Simulation summary

Calculations on the Sn-vacancy pair (Sn_Ga–V_Ga) in cubic gallium arsenide (charge 0, spin 1, about Cs symmetry, nucleus: As with 3 Ga at 2.44 to 2.46 Å, with the most spin) with r²SCAN on HSE06 geometries (remark: probably depends on the cell's size; the isotropic part lacks core polarization; in a test radical the isotropic part was over 25% off the all-electron value) yield a ⁷⁵As isotropic hyperfine coupling constant a_iso of 158 MHz and an axial hyperfine interaction parameter b for ⁷⁵As (where A∥ = a + 2b) of 55.8 MHz.